DFT results

DFT (PBEsol) run on K₂NbCl₂Br₄ (#12) finished: formation energy = -1.49 eV per atom
PET-OMAD-S (machine-learned potential) run on Mo2SiP (Pmc21), 1 + 1 superlattice finished: formation energy = -0.50 eV per atom
r2SCAN meta-GGA run on Ag₂ScAlO₄ (#13), periodic 2/2 multilayer finished: formation energy = -2.31 eV per atom
r2SCAN meta-GGA run on NiPtO₄ (#164), periodic 2/2 multilayer (remark: doubtful: it includes the strain energy of another functional's geometry) finished: formation energy = -0.62 eV per atom
DFT (PBEsol) run on TiPtSi2 (Cmcm) finished: formation energy = -0.71 eV per atom
DFT-LDA run on SnGeO₄ (#119) (remark: doubtful: it includes the strain energy of another functional's geometry) finished: formation energy = -1.90 eV per atom
GAM run on VCoSi₂ (#129) finished: formation energy = -0.83 eV per atom
HSE06 hybrid DFT run on MgCdY₆Al₄ (#123), periodic 1/1 multilayer finished: formation energy = -0.43 eV per atom